DFT results

At the r²SCAN+rVV10 level, a substitutional vanadium impurity at the indium site in zinc-blende AsIn shows a Bader charge on V for defect charge state q = 0 of 1.24 e.